Compound & Symmetry & Functional & Real permittivity ε′ at 633 nm & Imaginary part of the dielectric function at 633 nm \\
\hline
Ag$_6$ZnAl & P4/mmm & r²SCAN & -14 & 8.0 \\
PtZn$_2$ & Pnma & r²SCAN & -16 & 17 \\
V2WMo3 & Cmmm & r²SCAN & -2.2 & 26 \\
Ca$_5$AgAl$_2$ & I4/mcm & r²SCAN & -11 & 11 \\
Sr$_2$PdAuAl$_4$ & Amm2 & r²SCAN & -3.4 & 11 \\
Sc$_3$Pt$_2$Au$_3$ & P$\bar{6}$2m & r²SCAN & -2.1 & 17 \\
CaMnB$_4$ & Cmmm & r²SCAN & 14 & 20 \\
SrPtGe & P$\bar{6}$m2 & r²SCAN & -11 & 9.8 \\
Th2OsPt3Si4 & P-4m2 & r²SCAN & 13 & 22 \\
VMo$_3$Cr$_4$ & Pmmm & r²SCAN & 8.5 & 37 \\
La$_2$Ag$_3$Al$_4$Sn & P$\bar{4}$m2 & r²SCAN & -3.0 & 23 \\
AgCu$_2$GeS$_4$ & I$\bar{4}$2m & r²SCAN & 4.7 & 0.49 \\
NbRu$_6$Al$_5$ & Immm & r²SCAN & 4.9 & 9.6 \\
Y$_3$IrAl$_3$Sn$_2$ & P$\bar{6}$2m & r²SCAN & 9.5 & 19 \\
MgPt$_4$ZnGa$_2$ & R$\bar{3}$m & r²SCAN & -7.0 & 8.1 \\
Ca$_2$MgZn$_3$Sn$_4$ & P$\bar{4}$m2 & r²SCAN & 11 & 25 \\
Nb$_6$VRu$_5$ & Cmmm & r²SCAN & 4.1 & 37 \\
La3RhIr2Sn3 & P-62m & r²SCAN & 5.6 & 19 \\
HfNb2Cr8Al & R3m & r²SCAN & 2.7 & 42 \\
Ni$_7$AlSb$_2$P$_2$ & I4/mmm & r²SCAN & -11 & 20 \\
Sc2RuGa2 & C2/m & r²SCAN & -0.09 & 19 \\
BaIr$_2$Zn$_2$ & I4/mmm & r²SCAN & 5.8 & 31 \\
SrCa2Cu2 & P4/mbm & r²SCAN & -9.3 & 9.7 \\
Ta$_7$Mo$_5$ & Cmmm & r²SCAN & -0.84 & 22 \\